## PdAuSn8 (space group C222), -0.8% uniaxial strain along [010]
DFT (PBEsol) results
remark: doubtful
density of states within about 0.2 eV of the Fermi energy: 0.414 states/eV per atom
energy difference ΔE with respect to the unstrained lattice: 0.166 meV per atom

## PbCoOSe (space group No. 63)
WC results
density of states within about 0.2 eV of the Fermi energy: 0.528 states/eV per atom
near-E$_{F}$ spin polarization: -69.80 %
largest local magnetic moment (spin contribution): 2.102 Bohr magnetons

## GdB$_{6}$ (gadolinium hexaboride) (space group No. 221), pressurized to 2.5 GPa
DFT (PBEsol) results
remark: doubtful
density of states within about 0.2 eV of the Fermi energy: 0.244 states/eV per atom
near-E$_{F}$ spin polarization: -63.87 %

## FeAg$_{3}$ (space group No. 221), using the AlAg$_{3}$ cell parameters
r2SCAN+rVV10 results
density of states within about 0.2 eV of the Fermi energy: 1.181 states/eV per atom
mean carrier speed at the Fermi energy: 2.942 10⁵ m/s
near-E$_{F}$ spin polarization: -74.88 %
largest local magnetic moment (spin contribution): 3.241 Bohr magnetons

## Pt3Ni3Pb2 (space group P-4m2), on the lattice of Pt3Ni3Sb2
DFT (PBEsol) results
remark: doubtful
density of states within about 0.2 eV of the Fermi energy: 0.361 states/eV per atom

## LaTi$_{2}$BiO$_{6}$ (space group No. 155), ε$_{biax}$ = +1.6% in the (0001) plane, all other strains zero
SCAN results
density of states within about 0.2 eV of the Fermi energy: 0.378 states/eV per atom

## VSi (space group Fm-3m)
r2SCAN meta-GGA results
density of states within about 0.2 eV of the Fermi energy: 0.914 states/eV per atom
mean carrier speed at the Fermi energy: 3.967 10⁵ m/s
G$_{VRH}$: 26.53 GPa
Hill Young's modulus E$_{H}$: 75.03 GPa
C$_{11}$: 315.9 GPa
C$_{12}$: 60.69 GPa

## In$_{3}$AlN$_{2}$Sb$_{2}$ (space group No. 35), pressurized to 1 GPa
r2SCAN meta-GGA results
density of states within about 0.2 eV of the Fermi energy: 0.243 states/eV per atom

## δ-tungsten mononitride (space group No. 187), using the WC cell parameters
WC+SOC results
density of states within about 0.2 eV of the Fermi energy: 0.529 states/eV per atom
mean carrier speed at the Fermi energy: 6.514 10⁵ m/s

## Si$_{4}$C$_{3}$Ge (space group No. 38)
DFT (PBEsol) results
density of states within about 0.2 eV of the Fermi energy: 0.107 states/eV per atom

## tetragonal CePd2Ga2 (space group P4/nmm, #129)
DFT (PBEsol) results
remark: doubtful: the average over energy may be far from the value at the Fermi level itself, and can even change the other way
density of states within about 0.2 eV of the Fermi energy: 1.624 states/eV per atom

## WMo3 (space group Pmma), +3.6% uniaxial strain along [001]
DFT-LDA results
density of states within about 0.2 eV of the Fermi energy: 0.592 states/eV per atom